| Formula | Symmetry | System | Functional | Result | lab value |
|---|---|---|---|---|---|
| BaVP2O8 | C2/c | - | PBE+U | cell parameter a 17.16 angstrom; b 5.245 angstrom; c-axis length 8.294 angstrom; lattice parameter β (conventional cell) 114.4 deg | - |
| AuSbCl2I2 | P3m1, no. 156 | at 3 gigapascals | PBE+D3(BJ) | cell parameter a 4.253 angstrom; c-axis length 10.29 angstrom; theoretical density 6.630 g/cm³; average nearest-neighbour interatomic distance 2.831 angstrom; Au-site bond length averaged over the 6 nearest neighbours 2.826 angstrom | - |
| ZrMo3Te8 | Pm | at 1 GPa | rVV10 | cell parameter a 6.621 angstrom; b 3.563 angstrom; c-axis length 13.58 angstrom; theoretical density 7.272 g/cm³; average nearest-neighbour interatomic distance 2.797 angstrom; distance from molybdenum to the closest atom in its first coordination shell 2.736 angstrom | - |
| rutile VO2 | - | +1% (001) biaxial strain | PBEsol | cell parameter a 4.585 angstrom; c-axis length 2.787 angstrom; theoretical density 4.701 g/cm³; average nearest-neighbour interatomic distance 1.908 angstrom; distance from oxygen to the closest atom in its first coordination shell 1.908 angstrom; longest O–X distance (X = first-shell neighbor) 1.939 angstrom | unstrained VO2 (rutile, P42/mnm): a = 4.54 Å (X-ray diffraction); unstrained VO2 (tetragonal, P42/mnm): density = 4.65 g/cm³ (theoretical density) |
| Hf2Zr2CN2 | R3m, no. 160 | +1.5% (0001) biaxial strain | PBEsol | cell parameter a 3.263 angstrom; c-axis length 31.45 angstrom; theoretical density 9.952 g/cm³; average nearest-neighbour interatomic distance 2.264 angstrom; distance from nitrogen to the closest atom in its first coordination shell 2.239 angstrom; longest N–X distance (X = first-shell neighbor) 2.326 angstrom | - |
| Ge3Si2C | P3m1, no. 156 | +2% (11-20) biaxial strain | PBEsol | cell parameter a 3.760 angstrom; c-axis length 9.330 angstrom; theoretical density 4.225 g/cm³; average nearest-neighbour interatomic distance 2.177 angstrom; distance from silicon to the closest atom in its first coordination shell 1.906 angstrom; longest Si–X distance (X = first-shell neighbor) 2.452 angstrom | - |
| ZnSiN2 | P3m1, no. 156 | ε_[0001] = +2%, uniaxial | PBE | cell parameter a 3.066 angstrom; c-axis length 5.371 angstrom; theoretical density 4.615 g/cm³; average nearest-neighbour interatomic distance 1.800 angstrom; distance from silicon to the closest atom in its first coordination shell 1.670 angstrom; longest Si–X distance (X = first-shell neighbor) 1.670 angstrom | - |
| ordered Ta0.5Nb0.5C | P-6m2, no. 187 | -1.6% (0001) biaxial strain | LDA | cell parameter a 2.960 angstrom; c-axis length 5.721 angstrom; theoretical density 11.39 g/cm³; average nearest-neighbour interatomic distance 2.226 angstrom; distance from niobium to the closest atom in its first coordination shell 2.233 angstrom; longest Nb–X distance (X = first-shell neighbor) 2.233 angstrom | - |
| PdAg2ZnAl4 | Amm2 | -1.6% biaxial strain in the (010) plane | PBEsol | cell parameter a 8.076 angstrom; b 3.049 angstrom; c-axis length 10.15 angstrom; theoretical density 6.581 g/cm³; average nearest-neighbour interatomic distance 2.609 angstrom; distance from silver to the closest atom in its first coordination shell 2.761 angstrom | - |
| hexagonal Pt2Si | - | -2.4% (0001) biaxial strain | PBEsol | cell parameter a 6.335 angstrom; c-axis length 3.681 angstrom; theoretical density 16.29 g/cm³; average nearest-neighbour interatomic distance 2.390 angstrom; distance from platinum to the closest atom in its first coordination shell 2.338 angstrom; longest Pt–X distance (X = first-shell neighbor) 2.853 angstrom | unstrained Pt2Si (β, Fe2P type, P-62m): a = 6.436, c = 3.569 Å, density = 16.271 g/cm³ (X-ray density) |
| CaCo4O8 | R-3m, no. 166 | - | PBEsol | cell parameter a 5.577 angstrom; c-axis length 16.16 angstrom; theoretical density 4.622 g/cm³; average nearest-neighbour interatomic distance 1.907 angstrom | - |
| Ba3FeVO7 | I4mm | - | PBE+U | cell parameter a 3.983 angstrom; c-axis length 22.19 angstrom | - |